Simulation summary

Q: What does HSE06 hybrid DFT give for Al1 Pd4 Zn1 Zr2 in P-3m1?
A: The density of states within about 0.2 eV of the Fermi level is 0.544 states/eV per atom.

Q: What does DFT-LDA give for As1 In3 P2 in P-3m1 (under uniaxial strain of +1% in the [0001] direction, other dimensions fixed)?
A: The density of states within about 0.2 eV of the Fermi level is 0.505 states/eV per atom.

Q: What does HSE06 hybrid DFT give for C2 N1 Zr3 in P-3m1?
A: The density of states within about 0.2 eV of the Fermi level is 0.139 states/eV per atom, the shear modulus (Hill average) is 189.5 GPa, the Young's modulus (Hill average) is 453.3 GPa, the elastic constant C11 is 501.8 GPa, the elastic constant C12 is 124.0 GPa and the elastic constant C13 is 123.8 GPa.

Task: estimate the rVV10 result for Pt1 Se3 Te1 Ti1 in P3m1.
Answer: density of states within about 0.2 eV of the Fermi level 0.500 states/eV per atom, shear modulus (Hill average) 22.77 GPa, Young's modulus (Hill average) 58.36 GPa, elastic constant C11 109.1 GPa, elastic constant C12 36.16 GPa and elastic constant C13 25.50 GPa

Q: What does r2SCAN meta-GGA give for Ag1 Pd2 Sn1 in Fm-3m?
A: The density of states within about 0.2 eV of the Fermi level is 0.362 states/eV per atom and the mean Fermi velocity is 9.983 10⁵ m/s.

Task: estimate the GGA-PBEsol result for Cd1 Rh5 in P4/mmm (under uniaxial strain of +2.4% in the [110] direction, other dimensions fixed).
Answer: density of states within about 0.2 eV of the Fermi level 1.343 states/eV per atom, energy relative to the unstrained cell 9.282 meV/atom and uniaxial stress, positive in tension 8.235 GPa

Task: estimate the DFT-LDA result for Hf1 Ir7 in Fm-3m.
Answer: density of states within about 0.2 eV of the Fermi level 0.749 states/eV per atom

Task: estimate the HSE06 hybrid DFT result for Au1 Ca1 La1 Ni1 in Amm2 (using the CaLaIrNi cell parameters).
Answer: density of states within about 0.2 eV of the Fermi level 0.614 states/eV per atom and mean Fermi velocity 4.253 10⁵ m/s

Task: estimate the r2SCAN+rVV10 result for Ni2CuAl in Fm-3m.
Answer: density of states within about 0.2 eV of the Fermi level 0.559 states/eV per atom, mean Fermi velocity 4.796 10⁵ m/s, Drude plasma energy (mean over directions) 6.329 eV, resistivity times mean free path, ρλ (mean over directions) 7.136 10⁻¹⁶ Ω m² and energy relative to the P4/mmm structure 25.81 meV/atom

Task: estimate the optB88-vdW result for Mo1 Re1 S1 Se3 in P3m1.
Answer: density of states within about 0.2 eV of the Fermi level 0.602 states/eV per atom

Task: estimate the HISS result for Cu1 Sc1 Ti1 in P4/nmm.
Answer: density of states within about 0.2 eV of the Fermi level 0.899 states/eV per atom

Q: What does rMS-RPBEl give for Hf1 Mo1 O6 W1 in P312?
A: The density of states within about 0.2 eV of the Fermi level is 0.404 states/eV per atom, the spin polarisation near the Fermi level is -99.42 % and the largest spin moment on one atom is 1.889 μB.

Q: What does vdW-DF2 give for Ru2Co3Ag in P4/mmm (remark: doubtful)?
A: The density of states within about 0.2 eV of the Fermi level is 1.499 states/eV per atom.

Q: What does r2SCAN meta-GGA give for In6 Lu1 O2 Sc1 in Fm-3m (using the Y₆LuScO₂ cell parameters)?
A: The density of states within about 0.2 eV of the Fermi level is 0.728 states/eV per atom.

Task: estimate the MS0 result for Mg5 Si1 in P-62m (remark: doubtful).
Answer: density of states within about 0.2 eV of the Fermi level 0.337 states/eV per atom

Task: estimate the r2SCAN meta-GGA result for B1 Pt2 in P6₃/mmc ([0001], [11-20] shear strain component = +1.12%).
Answer: density of states within about 0.2 eV of the Fermi level 0.542 states/eV per atom, energy relative to the unstrained cell -0.208 meV/atom and shear stress -0.292 GPa

Q: What does DFT-LDA give for TiNi2Si2 in I4/mmm?
A: The density of states within about 0.2 eV of the Fermi level is 0.756 states/eV per atom.

Task: estimate the rSCAN result for Fe2 Nb1 Zr1 in P4/mmm.
Answer: density of states within about 0.2 eV of the Fermi level 0.812 states/eV per atom, mean Fermi velocity 3.757 10⁵ m/s, spin polarisation near the Fermi level 8.33 % and largest spin moment on one atom 1.638 μB

Task: estimate the LDA (VWN) result for ordered Zr₂Ge₀.₅Si₀.₅ in I422 (-3% (100) biaxial strain).
Answer: density of states within about 0.2 eV of the Fermi level 0.482 states/eV per atom

Task: estimate the HSEsol result for cubic ReO₃ in Pm-3m.
Answer: density of states within about 0.2 eV of the Fermi level 0.177 states/eV per atom and mean Fermi velocity 10.71 10⁵ m/s

Task: estimate the HSE06 hybrid DFT result for Co1 O2 Pt1 in R-3m.
Answer: density of states within about 0.2 eV of the Fermi level 0.063 states/eV per atom

Task: estimate the GGA-PBEsol result for In1 Se1 in I4/mmm.
Answer: density of states within about 0.2 eV of the Fermi level 0.281 states/eV per atom and mean Fermi velocity 3.845 10⁵ m/s

Task: estimate the r2SCAN meta-GGA result for Mo1 V2 in I4/mmm.
Answer: density of states within about 0.2 eV of the Fermi level 1.179 states/eV per atom, mean Fermi velocity 4.011 10⁵ m/s, Drude plasma energy (mean over directions) 6.951 eV, Drude plasma energy (in the basal plane) 7.245 eV, Drude plasma energy (along c) 6.319 eV and resistivity times mean free path, ρλ (mean over directions) 5.151 10⁻¹⁶ Ω m²

Q: What does optB88-vdW give for Al4 Ir1 Rh1 in C2/m?
A: The density of states within about 0.2 eV of the Fermi level is 0.226 states/eV per atom.